First-principles data

| compound | system | functional | remark | final-state energy with products adsorbed, relative to reactants at infinite separation [eV] |
|---|---|---|---|---|
| OH-terminated amorphous HfO₂ (6.7 OH nm⁻²) | reaction Hf(NMe2)4 → HfC8H24N4(H)* (in which the surface's O-H bond parts, with what it took from the surface in brackets; Hf(NMe2)4 = tetrakis(dimethylamido)hafnium) at a full inhibitor layer of (3-aminopropyl)triethoxysilane (bound by APTES + H* → SiC7H18NO2* + C2H6O; 1.7 per nm²), less one molecule per cell,, 1.19 nm² cell | r2SCAN+rVV10 | not checked against measurements; one patch of a glass that a learned potential made; the reference layer relaxed to a lower form | -2.28 |